| Formula | Space group | System | Functional | Remark | Result |
|---|---|---|---|---|---|
| Al1 Ir1 | #221 | freestanding 1.95 nm thick membrane with (100) surface orientation, made, 13 atomic layers, both faces Al-terminated | r2SCAN | not checked against measurements; the relaxation wasn't fully converged; magnetic here, unlike the bulk, perhaps spuriously | per-atom excess energy E_exc vs. bulk (0 K, extra atoms vs. Al metal) 0.141 eV/atom; excess energy per unit nominal surface area at 0 K with metallic aluminum as the reference for surplus atoms 1.63 J/m^2 |
| cobalt monosilicide (CoSi) | #198 | freestanding 0.51 nm thick membrane with (111) surface orientation, made, 8 atomic layers, unlike faces with the top one Co-terminated and cut 0.71 Å above the next Si layer | PBEsol on rescaled r2SCAN geometries | not checked against measurements | excess energy with respect to bulk at 0 K 0.685 eV/atom; surface excess energy based on nominal area at 0 K 2.63 J/m^2 |
| molybdenum disilicide (MoSi2) | #139 | freestanding 1.02-nm-diameter nanowire oriented along the [001] direction, 48 atoms per repeat, as Mo16Si32 | RPBE on rescaled r2SCAN geometries | not checked against measurements | excess energy with respect to bulk at 0 K 0.681 eV/atom; surface excess energy based on nominal area at 0 K 2.05 J/m^2 |
| osmium (Os) | #194 | freestanding 0.43 nm thick membrane with (0001) surface orientation, made, 2 atomic layers | r2SCAN | not checked against measurements | excess energy with respect to bulk at 0 K 1.222 eV/atom; surface excess energy based on nominal area at 0 K 3.01 J/m^2 |
| silver (Ag) | #225 | freestanding 1.31-nm-diameter nanowire oriented along the [111] direction, 55 atoms per repeat | RPBE on rescaled r2SCAN geometries | not checked against measurements | excess energy with respect to bulk at 0 K 0.238 eV/atom; surface excess energy based on nominal area at 0 K 0.68 J/m^2 |
| cobalt (Co) | #194 | freestanding 1.19 nm thick membrane with (0001) surface orientation, made, 6 atomic layers | PBEsol | not checked against measurements | excess energy with respect to bulk at 0 K 0.274 eV/atom; surface excess energy based on nominal area at 0 K 2.52 J/m^2 |
| molybdenum (Mo) | #229 | freestanding 1.37 nm thick membrane with (111) surface orientation, made, 15 atomic layers | PBEsol on rescaled r2SCAN geometries | not checked against measurements | excess energy with respect to bulk at 0 K 0.476 eV/atom; surface excess energy based on nominal area at 0 K 3.37 J/m^2 |
| copper (Cu) | #225 | freestanding 0.76 nm thick membrane with (110) surface orientation, made, 6 atomic layers | PBEsol on rescaled r2SCAN geometries | not checked against measurements | excess energy with respect to bulk at 0 K 0.356 eV/atom; surface excess energy based on nominal area at 0 K 1.90 J/m^2 |
| tungsten (W) | #229 | freestanding 1.11 nm thick membrane with (100) surface orientation, made, 7 atomic layers | RPBE on rescaled r2SCAN geometries | not checked against measurements; the relaxation wasn't fully converged | excess energy with respect to bulk at 0 K 0.698 eV/atom; surface excess energy based on nominal area at 0 K 3.83 J/m^2 |
| NbAs | I41md | free-standing 0.45 nm thick (112) film, 4 atomic layers, unlike faces with the top one Nb-terminated | PBEsol on rescaled r2SCAN geometries | not checked against measurements | excess energy with respect to bulk at 0 K 0.806 eV/atom; surface excess energy based on nominal area at 0 K 1.68 J/m^2 |
| tungsten disilicide (WSi2) | #139 | freestanding 0.91 nm thick membrane with (110) surface orientation, made, 4 atomic layers | PBEsol on rescaled r2SCAN geometries | not checked against measurements | excess energy with respect to bulk at 0 K 0.466 eV/atom; surface excess energy based on nominal area at 0 K 2.53 J/m^2 |
| Al3Sc | Pm-3m | free-standing 1.89 nm thick (111) film, 8 atomic layers | RPBE on rescaled r2SCAN geometries | not checked against measurements | excess energy with respect to bulk at 0 K 0.127 eV/atom; surface excess energy based on nominal area at 0 K 1.10 J/m^2 |